## bare monoclinic ZrO2(001), etch step *OH + *OH → *O + H2O(g) (H2O forming from OH and a neighbouring OH; once the site has reacted with 2 HCl), 1.07 nm² cell
r2SCAN+rVV10 results
remark: the surface is metastable, as it has a lower form
transition-state shift in the cell's outward dipole moment, referenced to the surface before the step: 0.09 e Å
highest occupied orbital energy ε_HOMO of the slab relative to E_vac (post-step, any volatile product removed): -7.99 eV
vacuum-aligned lowest unoccupied level of the product slab, free of gaseous products: -4.01 eV
change in outward dipole moment per cell after the reaction step and removal of any gaseous product, relative to the surface before the step: -0.13 e Å